## amorphous MoO3 with 4.1 OH/nm² (model of the native oxide on Mo), bis(tert-butylimido)bis(dimethylamido)molybdenum adsorbed, A = 1.46 nm² per cell
transition-state theory on optB88-vdW//r2SCAN+rVV10 results
remark: not checked against measurements; an electron probably moves on adsorption; its electronic state is in doubt; one patch of a glass that a learned potential made; the adsorbed molecule is an ion
Arrhenius activation energy of molecular desorption at 250 °C: 1.63 eV
decadic logarithm of the molecular desorption rate constant in s⁻¹ at 150 °C: 0.4
decadic logarithm of the molecular desorption rate constant in s⁻¹ at 250 °C: 4.1
decadic logarithm of the molecular desorption rate constant in s⁻¹ at 350 °C: 6.6
decadic logarithm of the molecular desorption rate constant in s⁻¹ at 450 °C: 8.4

## bare Ru(0001) surface, bis(ethylcyclopentadienyl)ruthenium adsorbed on a full inhibitor layer of benzotriazole (bound by benzotriazole → C6H5N3*; 1.9 per nm²), A = 1.57 nm² per cell
transition-state theory on rev-vdW-DF2//r2SCAN+rVV10 results
remark: not checked against measurements; with estimated vibrations
Arrhenius activation energy of molecular desorption at 250 °C: 0.84 eV
decadic logarithm of the molecular desorption rate constant in s⁻¹ at 150 °C: 8.3
decadic logarithm of the molecular desorption rate constant in s⁻¹ at 250 °C: 10.2
decadic logarithm of the molecular desorption rate constant in s⁻¹ at 350 °C: 11.5

## amorphous Si3N4 with 4.3 NH2 and 4.3 NH per nm², butylsilane adsorbed, 1.16 nm² cell
transition-state theory on rev-vdW-DF2//r2SCAN+rVV10 results
remark: not checked against measurements; one patch of a glass that a learned potential made; the slab has a lower form
Arrhenius activation energy of molecular desorption at 250 °C: 0.49 eV
decadic logarithm of the molecular desorption rate constant in s⁻¹ at 150 °C: 11.5
decadic logarithm of the molecular desorption rate constant in s⁻¹ at 250 °C: 12.6

## amorphous SiO2 surface bearing 4.1 OH groups per nm², dimethylbis(methylcyclopentadienyl)hafnium adsorbed on a full inhibitor layer of acetic acid (bound by AcOH + OH* → C2H3O2* + H2O; 3.4 per nm²), less one molecule per cell,, A = 1.45 nm² per cell
transition-state theory on rev-vdW-DF2//r2SCAN+rVV10 results
remark: not checked against measurements; one patch of a glass that a learned potential made; the slab has a lower form; with estimated vibrations
Arrhenius activation energy of molecular desorption at 250 °C: 0.60 eV
decadic logarithm of the molecular desorption rate constant in s⁻¹ at 150 °C: 11.2
decadic logarithm of the molecular desorption rate constant in s⁻¹ at 250 °C: 12.6

## amorphous TiO2 surface bearing 4.1 OH groups per nm², 3-hexyne adsorbed, A = 1.46 nm² per cell
transition-state theory on rev-vdW-DF2//r2SCAN+rVV10 results
remark: not checked against measurements; one patch of a glass that a learned potential made
Arrhenius activation energy of molecular desorption at 250 °C: 0.72 eV
decadic logarithm of the molecular desorption rate constant in s⁻¹ at 150 °C: 8.3
decadic logarithm of the molecular desorption rate constant in s⁻¹ at 250 °C: 10.0
decadic logarithm of the molecular desorption rate constant in s⁻¹ at 350 °C: 11.1
decadic logarithm of the molecular desorption rate constant in s⁻¹ at 450 °C: 11.9

## bare W(110), tetrakis(dimethylamido)hafnium adsorbed on a full inhibitor layer of N,N-dimethylaniline (bound by PhNMe2 → C8H10N* + ½ H2; 2.0 per nm²), less one molecule per cell,, 1.48 nm² cell
transition-state theory on r2SCAN+rVV10 results
remark: not checked against measurements; with estimated vibrations
Arrhenius activation energy of molecular desorption at 250 °C: 1.34 eV
log10(ν_des / s⁻¹) for desorption of the intact molecule at 250 °C: 23.7
decadic logarithm of the molecular desorption rate constant in s⁻¹ at 150 °C: 7.7
decadic logarithm of the molecular desorption rate constant in s⁻¹ at 250 °C: 10.7
decadic logarithm of the molecular desorption rate constant in s⁻¹ at 350 °C: 12.8

## bare Mo(110), bis(ethylcyclopentadienyl)ruthenium adsorbed on a full inhibitor layer of (dimethylamino)trimethylsilane (bound by SiMe3(NMe2) → SiC5H14N* + ½ H2; 2.0 per nm²), less one molecule per cell,, 1.54 nm² cell
transition-state theory on rev-vdW-DF2//r2SCAN+rVV10 results
remark: not checked against measurements; with estimated vibrations
Arrhenius activation energy of molecular desorption at 250 °C: 2.70 eV
decadic logarithm of the molecular desorption rate constant in s⁻¹ at 150 °C: -13.8
decadic logarithm of the molecular desorption rate constant in s⁻¹ at 250 °C: -7.6
decadic logarithm of the molecular desorption rate constant in s⁻¹ at 350 °C: -3.5

## amorphous Ta2O5 with 4.7 OH per nm², dimethylbis(methylcyclopentadienyl)hafnium adsorbed, 1.27 nm² cell
transition-state theory on ωB97M-V//r2SCAN+rVV10 results
remark: not checked against measurements; one patch of a glass that a learned potential made; the slab has a lower form
Arrhenius activation energy of molecular desorption at 250 °C: 1.41 eV
decadic logarithm of the molecular desorption rate constant in s⁻¹ at 150 °C: 1.5
decadic logarithm of the molecular desorption rate constant in s⁻¹ at 250 °C: 4.8
decadic logarithm of the molecular desorption rate constant in s⁻¹ at 350 °C: 6.9
decadic logarithm of the molecular desorption rate constant in s⁻¹ at 450 °C: 8.5

## OH-covered wurtzite CoO(0001) (5.7 bridging OH/nm²) as a model for the native oxide on Co, (cyclopentadienyl)trimethoxohafnium adsorbed, A = 1.40 nm² per cell
transition-state theory on r2SCAN+rVV10 results
remark: not checked against measurements; includes a rearrangement of the surface
Arrhenius activation energy of molecular desorption at 250 °C: 2.15 eV
log10(ν_des / s⁻¹) for desorption of the intact molecule at 250 °C: 23.6
decadic logarithm of the molecular desorption rate constant in s⁻¹ at 150 °C: -2.0
decadic logarithm of the molecular desorption rate constant in s⁻¹ at 250 °C: 2.9
decadic logarithm of the molecular desorption rate constant in s⁻¹ at 350 °C: 6.2
decadic logarithm of the molecular desorption rate constant in s⁻¹ at 450 °C: 8.6

## amorphous WO3 with 4.1 OH/nm² (model of the native oxide on W), bis(ethylcyclopentadienyl)ruthenium adsorbed on a full inhibitor layer of bis(dimethylamino)dimethylsilane (bound by SiMe2(NMe2)2 + 2 H* → SiC4H13N* + C2H7N; 2.0 per nm²), less one molecule per cell,, A = 1.46 nm² per cell
transition-state theory on rev-vdW-DF2//r2SCAN+rVV10 results
remark: not checked against measurements; one patch of a glass that a learned potential made; with estimated vibrations
Arrhenius activation energy of molecular desorption at 250 °C: 0.90 eV
decadic logarithm of the molecular desorption rate constant in s⁻¹ at 150 °C: 7.5
decadic logarithm of the molecular desorption rate constant in s⁻¹ at 250 °C: 9.6
decadic logarithm of the molecular desorption rate constant in s⁻¹ at 350 °C: 11.0

## amorphous HfO2 surface bearing 6.7 OH groups per nm², MoO2Cl2 adsorbed on a full inhibitor layer of butanethiol (bound by BuSH + OH* → C4H9S* + H2O; 3.3 per nm²), A = 1.19 nm² per cell
transition-state theory on r2SCAN+rVV10 results
remark: not checked against measurements; one patch of a glass that a learned potential made; with estimated vibrations
Arrhenius activation energy of molecular desorption at 400 °C: 1.19 eV
log10(ν_des / s⁻¹) for desorption of the intact molecule at 400 °C: 17.9
decadic logarithm of the molecular desorption rate constant in s⁻¹ at 250 °C: 6.5
decadic logarithm of the molecular desorption rate constant in s⁻¹ at 400 °C: 9.0
decadic logarithm of the molecular desorption rate constant in s⁻¹ at 550 °C: 10.7

## bare Pt(111) surface, acetylacetone (enol) adsorbed, A = 1.07 nm² per cell
transition-state theory on r2SCAN+rVV10 results
remark: its electronic state is in doubt
Arrhenius activation energy of molecular desorption at 250 °C: 1.48 eV
log10(ν_des / s⁻¹) for desorption of the intact molecule at 250 °C: 19.4
decadic logarithm of the molecular desorption rate constant in s⁻¹ at 150 °C: 1.7
decadic logarithm of the molecular desorption rate constant in s⁻¹ at 250 °C: 5.1
decadic logarithm of the molecular desorption rate constant in s⁻¹ at 350 °C: 7.4
decadic logarithm of the molecular desorption rate constant in s⁻¹ at 450 °C: 9.0

## model native oxide of Cu: Cu2O(100), bridging OH coverage 5.6 per nm², MoCl5 adsorbed on a full inhibitor layer of (dimethylamino)trimethylsilane (bound by SiMe3(NMe2) + H* → SiC3H9* + C2H7N; 2.8 per nm²), A = 1.43 nm² per cell
transition-state theory on rev-vdW-DF2//r2SCAN+rVV10 results
remark: not checked against measurements; its electronic state is in doubt; the adsorbed precursor is ionized, so this holds only at about one per cell; with estimated vibrations
Arrhenius activation energy of molecular desorption at 400 °C: 0.63 eV
decadic logarithm of the molecular desorption rate constant in s⁻¹ at 250 °C: 10.3
decadic logarithm of the molecular desorption rate constant in s⁻¹ at 400 °C: 11.7
decadic logarithm of the molecular desorption rate constant in s⁻¹ at 550 °C: 12.5

## OH-terminated disordered RuO2 layer on Ru(0001) at 3.8 OH/nm², modelling native ruthenium oxide, tetrakis(dimethylamido)hafnium adsorbed, A = 1.57 nm² per cell
transition-state theory on optB88-vdW//r2SCAN+rVV10 results
remark: not checked against measurements; a structure isn't fully relaxed; includes a change of the surface's moments; includes a rearrangement of the surface; its electronic state is in doubt; one patch of a glass that a learned potential made
Arrhenius activation energy of molecular desorption at 250 °C: 3.22 eV
decadic logarithm of the molecular desorption rate constant in s⁻¹ at 150 °C: -15.7
decadic logarithm of the molecular desorption rate constant in s⁻¹ at 250 °C: -8.4
decadic logarithm of the molecular desorption rate constant in s⁻¹ at 350 °C: -3.4
decadic logarithm of the molecular desorption rate constant in s⁻¹ at 450 °C: 0.2

## AlN(0001), with NH2 on three in four of the top Al atoms and NH3 on the rest, pyridine adsorbed, 1.00 nm² cell
transition-state theory on optB88-vdW//r2SCAN+rVV10 results
remark: not checked against measurements; the polar slab has an unscreened field
Arrhenius activation energy of molecular desorption at 250 °C: 0.49 eV
decadic logarithm of the molecular desorption rate constant in s⁻¹ at 150 °C: 10.0
decadic logarithm of the molecular desorption rate constant in s⁻¹ at 250 °C: 11.1
decadic logarithm of the molecular desorption rate constant in s⁻¹ at 350 °C: 11.9
decadic logarithm of the molecular desorption rate constant in s⁻¹ at 450 °C: 12.4

## amorphous Al2O3 with 7.2 OH per nm², ethanethiol adsorbed, 1.11 nm² cell
transition-state theory on HSE06-D3(BJ)//r2SCAN+rVV10 results
remark: not checked against measurements; one patch of a glass that a learned potential made; the slab has a lower form
Arrhenius activation energy of molecular desorption at 250 °C: 0.77 eV
decadic logarithm of the molecular desorption rate constant in s⁻¹ at 150 °C: 7.9
decadic logarithm of the molecular desorption rate constant in s⁻¹ at 250 °C: 9.7
decadic logarithm of the molecular desorption rate constant in s⁻¹ at 350 °C: 10.8
decadic logarithm of the molecular desorption rate constant in s⁻¹ at 450 °C: 11.7

## TiN (100), bare, Mo(C6H6)2 adsorbed on a full inhibitor layer of aniline (bound by aniline → C6H6N* + ½ H2; 4.5 per nm²), less one molecule per cell,, A = 1.78 nm² per cell
transition-state theory on optB88-vdW//r2SCAN+rVV10 results
remark: not checked against measurements; a structure isn't fully relaxed; with estimated vibrations
Arrhenius activation energy of molecular desorption at 250 °C: 0.87 eV
decadic logarithm of the molecular desorption rate constant in s⁻¹ at 150 °C: 6.1
decadic logarithm of the molecular desorption rate constant in s⁻¹ at 250 °C: 8.1
decadic logarithm of the molecular desorption rate constant in s⁻¹ at 350 °C: 9.4

## bare Cu(111) surface, HfCl4 adsorbed on a full inhibitor layer of benzotriazole (bound by benzotriazole → C6H4N3* + ½ H2; 4.7 per nm²), less one molecule per cell,, A = 1.48 nm² per cell
transition-state theory on rev-vdW-DF2//r2SCAN+rVV10 results
remark: not checked against measurements; the inhibitors move aside, over an unknown barrier; with estimated vibrations
Arrhenius activation energy of molecular desorption at 250 °C: 1.01 eV
decadic logarithm of the molecular desorption rate constant in s⁻¹ at 150 °C: 4.8
decadic logarithm of the molecular desorption rate constant in s⁻¹ at 250 °C: 7.1
decadic logarithm of the molecular desorption rate constant in s⁻¹ at 350 °C: 8.7